DFT results

* cubic Ra2Sn (Fm-3m): PET-MAD-S 1.6 (machine-learned potential) G_Hill 13.38 GPa, E_Hill 32.67 GPa, C11 44.59 GPa, C12 7.02 GPa, C44 10.63 GPa, νH 0.221
* tetragonal IrRh2Co5 (I4/mmm): MACE-MPA-0 (machine-learned potential) G_Hill 121.5 GPa, E_Hill 309.5 GPa, C11 410.8 GPa, C12 97.10 GPa, C13 175.2 GPa, C33 331.2 GPa
* monoclinic AsNO (Cc): DFT (PBEsol) G_Hill 24.74 GPa, E_Hill 61.33 GPa, νH 0.239, longitudinal wave speed cL in a polycrystal 4.340 km/s, speed of sound (shear waves, polycrystal) 2.541 km/s, elastic Debye temperature θD 338.9 K
* orthorhombic HfZr5GaBi2 (Amm2): PET-OMAD-S (machine-learned potential) G_Hill 45.80 GPa, E_Hill 119.3 GPa, maximum phonon frequency at Γ (simulation cell) 264.4 1/cm, energy relative to the composition-weighted average of Hf6GaBi2 and Zr6GaBi2 in their P-62m forms -14.13 meV/atom, νH 0.303, longitudinal wave speed cL in a polycrystal 4.150 km/s
* monoclinic La3Ni4In2 (C2/m): PET-OMat-S (machine-learned potential) G_Hill 19.16 GPa, E_Hill 52.81 GPa, maximum phonon frequency at Γ (simulation cell) 207.7 1/cm, νH 0.378, longitudinal wave speed cL in a polycrystal 3.603 km/s, speed of sound (shear waves, polycrystal) 1.594 km/s
* monoclinic MnAg4Pt4 (Cm): PET-OMat-S (machine-learned potential) G_Hill 45.18 GPa, E_Hill 122.4 GPa, maximum phonon frequency at Γ (simulation cell) 182.9 1/cm, energy relative to the composition-weighted average of MnPt8 and MnAg8 in their I4/mmm forms -3.909 meV/atom, νH 0.355, longitudinal wave speed cL in a polycrystal 3.739 km/s
* monoclinic In7GaSe5S3 (Pm): rVV10 G_Hill 14.69 GPa, E_Hill 37.66 GPa, νH 0.282
* LiNbO3-type zinc metastannate: DFT (PBEsol) G_Hill 77.94 GPa, E_Hill 205.1 GPa, C11 317.0 GPa, C12 151.8 GPa, C13 124.3 GPa, C33 252.7 GPa
* orthorhombic Pd4Au5 (Immm): EAM (force field) G_Hill 35.69 GPa, E_Hill 100.3 GPa, νH 0.405, longitudinal wave speed cL in a polycrystal 3.704 km/s, speed of sound (shear waves, polycrystal) 1.480 km/s, elastic Debye temperature θD 198.2 K
* orthorhombic NiPtAl (Pnma): EAM (force field) (remark: doubtful: it relaxed to a cell whose proportions differ from the given one's by over 8%) G_Hill 46.76 GPa, E_Hill 128.1 GPa, maximum phonon frequency at Γ (simulation cell) 313.5 1/cm, energy relative to the composition-weighted average of Ni2Al and Pt2Al in their Pnma forms -59.10 meV/atom, νH 0.369, longitudinal wave speed cL in a polycrystal 4.457 km/s
* RbKSe5 (Cm): PET-OMat-S (machine-learned potential) G_Hill 6.89 GPa, E_Hill 17.57 GPa, νH 0.275, longitudinal wave speed cL in a polycrystal 2.386 km/s, speed of sound (shear waves, polycrystal) 1.329 km/s, elastic Debye temperature θD 139.3 K
* trigonal LiMnIrO6 (P312): PET-OMat-S (machine-learned potential) G_Hill 31.11 GPa, E_Hill 79.01 GPa, C11 180.1 GPa, C12 78.05 GPa, C13 17.45 GPa, C33 51.67 GPa